{"formula": "W (110), bare", "case": "reaction MoCl5 → MoCl4* + Cl* at a full inhibitor layer of C6H6 (bound by C6H6 → C6H5* + ½ H2; 2.7 per nm²), 1.48 nm² cell, gas at 10 Pa", "xc": "transition-state theory on optB88-vdW//r2SCAN+rVV10", "remark": "not checked against measurements; each molecule is taken to wait as the bound ion; from a constrained structure, not a true saddle; the adsorbed precursor is ionized, so this holds only at about one per cell; the inhibitors move aside, over an unknown barrier; the product can fall back, so it assumes a further step that takes 1 s; the rate leaves out the wait in a deeper state, so may be far too fast; the top may be a constrained point on the way into the layer; the top may be too high; with estimated vibrations", "log10 of the net rate per site in s⁻¹, ignoring competing reactions (250 °C)": -4.9, "log10 of the net rate per site in s⁻¹, ignoring competing reactions (400 °C)": -2.4}
{"formula": "bare Cu(111)", "case": "reaction [C2H4S2]H* + Ru(EtCp)2 → [C2H4S2]Ru(EtCp)* + EtCpH (Ru(EtCp)2 = bis(ethylcyclopentadienyl)ruthenium) at a full inhibitor layer of 1,2-ethanedithiol (bound by ethanedithiol → C2H5S2* + ½ H2; 6.1 per nm²), less one molecule per cell,, 1.48 nm² cell, gas at 10 Pa", "xc": "transition-state theory on optB88-vdW//r2SCAN+rVV10", "remark": "not checked against measurements; a higher saddle may lie on the way; an unconfirmed saddle; the reference layer relaxed to a lower form; with estimated vibrations", "Arrhenius activation energy of the reaction from the adsorbed state (250 °C) [eV]": 1.11, "log10 of the rate constant of the reaction from the adsorbed state in s⁻¹ (250 °C)": 3.2, "log10 of the reverse rate constant in s⁻¹ (250 °C)": 3.1, "log10 of the forward rate per site in s⁻¹, ignoring the reverse reaction (250 °C)": -1.9}